DFT results

[HSE06] Sr3Ag2As4 in C2/m: calculated band gap Eg = 0.00 eV
[r2SCAN] Pd4In3Ga in R3: calculated band gap Eg = 0.00 eV
[HSE06] Na5GeAs3 in P21/c: calculated band gap Eg = 1.27 eV
[HSE06] Rb4Na2BiP in P-6m2: calculated band gap Eg = 0.44 eV
[r2SCAN] Sc3RhIr2Sn3 in P-62m: calculated band gap Eg = 0.00 eV
[HSE06] FeV2O5 in Cmcm: calculated band gap Eg = 1.39 eV
[r2SCAN+rVV10] In4Ga2Bi3 in P-1: calculated band gap Eg = 0.00 eV
[HSE06] Cs2KTlCl4 in P2/m: calculated band gap Eg = 4.85 eV
[HSE06] Zr2Pt2InBi in I-42d: calculated band gap Eg = 1.17 eV
[r2SCAN] CaZn6 in Pnma: calculated band gap Eg = 0.00 eV
[HSE06] Al2(SeO4)3 in R-3: calculated band gap Eg = 5.69 eV
[r2SCAN+rVV10] C9H14Br5Cu2N in P-1: calculated band gap Eg = 0.75 eV
[HSE06] Cs4BrCl3 in Cmmm: calculated band gap Eg = 5.88 eV
[r2SCAN] SrYSi2 in Amm2: calculated band gap Eg = 0.00 eV
[HSE06] LiCa2YSe4 in P2/m: calculated band gap Eg = 2.11 eV
[HSE06] MoO(PO4) in P4/n: calculated band gap Eg = 2.59 eV
[HSE06] C30H22 in P-1: calculated band gap Eg = 3.95 eV
[HSE06] NaTl2PuCl6 in P21/c: calculated band gap Eg = 3.73 eV
[HSE06] Fr2KNbTe4 in I-42m: calculated band gap Eg = 1.85 eV
[HSE06] Li4FeW3O12 in P2: calculated band gap Eg = 2.09 eV
[HSE06] C4H3Br3N2 in P-1: calculated band gap Eg = 4.42 eV
[HSE06] CsAg(SeO4)2 in C2/m: calculated band gap Eg = 2.06 eV
[HSE06] CsNiPdF5 in Imma: calculated band gap Eg = 2.95 eV
[HSE06] RhS4 in P21/c: calculated band gap Eg = 0.00 eV
[GW (G₀W₀@r2SCAN)] C3H7N3O5 in C2/c: calculated band gap Eg = 8.55 eV
[HSE06] Na3LaCe2S6 in C2/m: calculated band gap Eg = 2.85 eV
[HSE06] C18H8F2S2 in P21/c: calculated band gap Eg = 3.16 eV
[HSE06] Ni(BF4)2 in C2/c: calculated band gap Eg = 6.46 eV
[GW (G₀W₀@r2SCAN)] Zn2SnO4 in Cmmm: calculated band gap Eg = 2.80 eV
[HSE06] Cd2Ge7O16 in P-4b2: calculated band gap Eg = 4.30 eV
[HSE06] Li2AmF6 in P-31m: calculated band gap Eg = 3.30 eV
[r2SCAN] Rh2AgSn2 in P4/mbm: calculated band gap Eg = 0.00 eV